rhombohedral LiSr2Ac3Al2Ta2O15 in R-3c, no. 167 by r2SCAN -> density 8.22 g/cm³, energy above competing phases 25 meV/atom, cohesive energy 6.66 eV/atom